DFT-PBE run on Cs2RbAgF6 (space group Fm-3m), neutral Cs-on-Rb antisite, 40-atom cell (remark: doubtful: the average over energy may be far from the value at the Fermi level itself, and can even change the other way) finished: near-Fermi-level density of states (DOS, window half-width ≈ 0.4 eV) = 0.539 states/eV per atom
PBEsol+D3(BJ) run on AlAgTe2 (space group R-3m, #166) finished: near-Fermi-level density of states (DOS, window half-width ≈ 0.4 eV) = 0.322 states/eV per atom